First-principles data

Task: estimate the DFT (PBE) result for intermetallic Hf2AlRu3 (P-3m1, #164) (remark: doubtful: it includes the strain energy of another functional's geometry).
Answer: E_mix (ref. HfRu and AlRu, both Pm-3m) -23.13 meV per atom